compound & space group & system & theory & result \\
\hline
KGaO2 & I-42d & - & HSE06 & calculated E_g^dir 4.71 eV \\
YMgInS4 & P4122 & - & HSE06 & calculated E_g^dir 3.40 eV; calculated E_gap with SO coupling 3.36 eV \\
triclinic CsF2O5TaW & P1, no. 1 & - & r2SCAN+rVV10 & magnetic moment 0.0 μB per atom \\
trigonal Ca2F6Sr & P-3m1, no. 164 & - & r2SCAN & volume per atom 14 Å^3/atom \\
Er4Ir7Ge6 & Im-3m & - & r2SCAN & density ρ 14.20 g/cm3; formation energy ΔE_cp relative to the most competing phases -111 meV atom⁻¹; D(E_F) 0.29 per eV per atom \\
GaS & P-62c & - & r2SCAN+rVV10 & magnetic moment 0.0 μB per atom \\
cubic Al2IrLi & Fm-3m, no. 225 & (111) face & RPBE & DFT-RPBE adsorption energy E_ads of H -0.23 eV \\
Co3SbTe2 & Cmcm & (110) surface & r2SCAN & work function φ 4.8 eV \\
trigonal Hf2O & P-3m1, no. 164 & - & r2SCAN & volume per atom 15 Å^3/atom \\
orthorhombic B9HgMo9 & Imma, no. 74 & - & r2SCAN & magnetic moment 0.0 μB per atom \\
hexagonal C6InNb12PbSi4 & P-6, no. 174 & - & r2SCAN & volume per atom 15 Å^3/atom \\
monoclinic CaFeLaO6Ta & Pc, no. 7 & - & r2SCAN+U & volume per atom 13 Å^3/atom \\